Calculations on a 2D slab of S1 Sb2 Se2 with DFT-PBEsol yield an enthalpy of mixing from the two-dimensional end members Sb$_{2}$S$_{3}$ and Sb$_{2}$Se$_{3}$ of the same structure type of 3.52 meV/atom. Calculations on a 2D slab of ordered Sb$_{2}$Se$_{2.5}$S$_{0.5}$ with DFT (LDA) (remark: doubtful: it includes the strain energy of another functional's geometry) yield an enthalpy of mixing from the two-dimensional end members Sb$_{2}$S$_{3}$ and Sb$_{2}$Se$_{3}$ of the same structure type of -2.949 meV/atom.